crystal	case	method	remark	result
clean Ru(0001) surface	TiBr4 adsorbed on a full inhibitor layer of aniline (bound by aniline → C6H6N* + ½ H2; 1.9 per nm²), less one molecule per cell,, 1.57 nm² periodic slab model	transition-state theory on r²SCAN+rVV10	not checked against measurements; a better pose may have been missed; with estimated vibrations	Arrhenius parameter E_a of molecular desorption at 400 °C 1.32 eV; log10 A (s⁻¹), molecular desorption, 400 °C 17.5; lg(k_des/s⁻¹), molecular desorption, T = 250 °C 4.8; lg(k_des/s⁻¹), molecular desorption, T = 400 °C 7.6; lg(k_des/s⁻¹), molecular desorption, T = 550 °C 9.4
TiN (100), bare	reaction Cu(dmap)2 → Cu(dmap)* + dmap* (Cu(dmap)2 = bis(1-dimethylamino-2-propoxo)copper) at a full inhibitor layer of aniline (bound by aniline → C6H6N* + ½ H2; 4.5 per nm²), 1.78 nm² periodic slab model	rev-vdW-DF2//r²SCAN+rVV10	not checked against measurements; a surface atom is drawn up, over an unknown barrier; from a constrained structure, not a true saddle	apparent activation energy relative to the separated reactants 4.22 eV; shift of the transition-state energy by the inhibitor, inhibited less uninhibited surface, each at its best site 7.56 eV
clean Mo(110) surface	reaction C4H9S* → C4H9* + S* at a full inhibitor layer of butanethiol (bound by BuSH → C4H9S* + ½ H2; 5.9 per nm²), 1.54 nm² periodic slab model	transition-state theory on r²SCAN+rVV10	this method missed its lab check on layers' densities and losses; a structure isn't fully relaxed; the products may lie far above their lowest places; with estimated vibrations	log10 of the rate constant of the reverse reaction in s⁻¹ at 250 °C 2.4
β-Si3N4(0001) with 6.0 OH and 6.0 NH per nm², carrying the product of O-H* + RuCpEt(CO)2 → O-Ru(C5H5)(CO)2* + C2H6	H2 adsorbed, 1.50 nm² periodic slab, gas held at 10 Pa	transition-state theory on ωB97M-V//r²SCAN+rVV10	not checked against measurements; the slab has a lower form	log10 of the equilibrium fractional coverage by the intact molecule at 250 °C, ignoring reactions -7.6
amorphous SiO2 with 4.1×10¹⁴ OH/cm²	reaction O-H* + Cu(hfac)2 → O-Cu(hfac)* + Hhfac (Cu(hfac)2 = bis(hexafluoroacetylacetonato)copper), 2.90 nm² periodic slab, gas held at 10 Pa	transition-state theory on ωB97M-V//r²SCAN+rVV10	r2SCAN+rVV10 missed its lab check on sticking probabilities; one patch of a glass that a learned potential made; the slab has a lower form	Arrhenius activation energy of the reaction from the adsorbed state at 250 °C 0.93 eV; log10[k(250 °C)/s⁻¹] for the adsorbed precursor state reacting 2.9; log10 of the rate constant of the reverse reaction in s⁻¹ at 250 °C 12.7; log10 of the reactive uptake coefficient at 250 °C -2.9
bare W(110)	reaction Hf(NMe2)4 → C8H23HfN4* + H* (by C-H scission; Hf(NMe2)4 = tetrakis(dimethylamido)hafnium) at a full inhibitor layer of phenylphosphonic acid (bound by PhPO3H2 → PC6H6O3* + ½ H2; 2.0 per nm²), less one molecule per cell,, 1.48 nm² cell, gas at 10 Pa	transition-state theory on rev-vdW-DF2//r²SCAN+rVV10	not checked against measurements; assumes that the H is carried off; with estimated vibrations	log10 of the site-normalized net reaction rate in s⁻¹ at 150 °C, with competing channels neglected 4.1; log10 of the site-normalized net reaction rate in s⁻¹ at 250 °C, with competing channels neglected 4.1; log10 of the site-normalized net reaction rate in s⁻¹ at 350 °C, with competing channels neglected 4.0
amorphous HfO2 with 6.7×10¹⁴ OH/cm²	reaction [C6H6N]* + HfCp(OMe)3 → OMe* + [C6H6N]Hf(C5H5)(OMe)2 (HfCp(OMe)3 = (cyclopentadienyl)trimethoxohafnium) at a full inhibitor layer of aniline (bound by aniline + OH* → C6H6N* + H2O; 4.2 per nm²), less one molecule per cell,, 1.19 nm² periodic slab, gas held at 10 Pa	transition-state theory on r²SCAN+rVV10	not checked against measurements; from a constrained structure, not a true saddle; one patch of a glass that a learned potential made; the products lie above the transition state; with estimated vibrations	log10 of the prefactor of the reaction from the adsorbed state in s⁻¹ at 250 °C 4.8; log10[k(250 °C)/s⁻¹] for the adsorbed precursor state reacting -3.9
bare Cu(111)	reaction [C5H7O2]* + Ru(chd)(CO)3 → [C5H7O2]Ru(chd)(CO)2* + CO (Ru(chd)(CO)3 = tricarbonyl(1,3-cyclohexadiene)ruthenium) at a full inhibitor layer of acetylacetone (enol) (bound by Hacac → C5H7O2* + ½ H2; 2.7 per nm²), 1.48 nm² cell	optB88-vdW//r²SCAN+rVV10	not checked against measurements; a structure isn't fully relaxed; from a constrained structure, not a true saddle	apparent activation energy relative to the separated reactants 1.60 eV; surface reaction barrier starting from the adsorbed state 2.09 eV
clean Rh(111) surface	reaction Ru(tmm)(CO)3 → C7H5O3Ru* + H* (by C-H scission; Ru(tmm)(CO)3 = tricarbonyl(trimethylenemethane)ruthenium) at a full inhibitor layer of aniline (bound by aniline → C6H6N* + ½ H2; 3.0 per nm²), 0.99 nm² periodic slab model	r²SCAN+rVV10	not checked against measurements; r2SCAN+rVV10's magnetism here may be an artefact	apparent activation energy relative to the separated reactants 1.16 eV; surface reaction barrier starting from the adsorbed state 1.96 eV; shift of the transition-state energy by the inhibitor, inhibited less uninhibited surface, each at its best site 4.68 eV; reaction energy from the separated reactants to the adsorbed products 0.72 eV
OH-covered wurtzite CoO(0001) (5.7 bridging OH/nm²) as a model for the native oxide on Co	reaction O-H* + HfCl4 → O-HfCl3* + HCl at a full inhibitor layer of 3-hexyne (bound by hexyne + H* → C6H11*; 2.8 per nm²), 1.40 nm² periodic slab, gas held at 10 Pa	transition-state theory on r²SCAN+rVV10	not checked against measurements; from a constrained structure, not a true saddle; the true top may be higher; with estimated vibrations	Arrhenius activation energy of the reaction from the adsorbed state at 250 °C 0.63 eV; log10 of the prefactor of the reaction from the adsorbed state in s⁻¹ at 250 °C 11.7; log10[k(250 °C)/s⁻¹] for the adsorbed precursor state reacting 5.6; log10 of the reactive uptake coefficient at 250 °C -8.5
bare cubic TaN(100), distorted	reaction MoO2Cl2 → MoOCl2* + O* at a full inhibitor layer of aniline (bound by aniline → C6H6N* + ½ H2; 3.9 per nm²), 1.54 nm² periodic slab model	r²SCAN+rVV10	not checked against measurements; from a constrained structure, not a true saddle; its electronic state is in doubt; other bonds change too; the adsorbed precursor is ionized, so this holds only at about one per cell; the ideal slab's distortion is peculiar to this cell	surface reaction barrier starting from the adsorbed state 0.35 eV
bare WC(0001), ending in W	reaction HfCl4 → HfCl3* + Cl* at a full inhibitor layer of aniline (bound by aniline → C6H6N* + ½ H2; 3.4 per nm²), 0.88 nm² cell, gas at 10 Pa	transition-state theory on r²SCAN+rVV10	not checked against measurements; the inhibitors move aside, over an unknown barrier; the layer has a lower form; with estimated vibrations	Arrhenius activation energy of the reaction from the adsorbed state at 250 °C 1.16 eV; log10 of the prefactor of the reaction from the adsorbed state in s⁻¹ at 250 °C 13.1; log10[k(250 °C)/s⁻¹] for the adsorbed precursor state reacting 1.9; log10 of the rate constant of the reverse reaction in s⁻¹ at 250 °C -8.7; log10 of the reactive uptake coefficient at 250 °C -7.5